DFT results

We ran r2SCAN meta-GGA on Sn<sub>3</sub>SrS<sub>4</sub> in Pm and found that its bulk modulus K is 37 GPa.

When SnKO<sub>2</sub> in P-1 is calculated with r2SCAN meta-GGA, the bulk modulus K is 33 GPa.

When BaMo6S8 in R-3 is calculated with r2SCAN meta-GGA, the bulk modulus K is 62 GPa.

When cubic TiS2 in Fd-3m is calculated with r2SCAN meta-GGA, the bulk modulus K is 54 GPa. In experiments on TiS2 (P-3m1), the bulk modulus is 45.9 GPa.

We ran r2SCAN meta-GGA on CuLiO<sub>2</sub> in C2/m and found that its bulk modulus K is 92 GPa.

When SnIn<sub>2</sub>ZnO<sub>6</sub> in R3 is calculated with r2SCAN+rVV10, the bulk modulus K is 172 GPa.

We ran r2SCAN meta-GGA on VMn2NiP2 in Pmc21 and found that its bulk modulus K is 118 GPa.

When RbBS2 in R-3c is calculated with r2SCAN meta-GGA, the bulk modulus K is 16 GPa.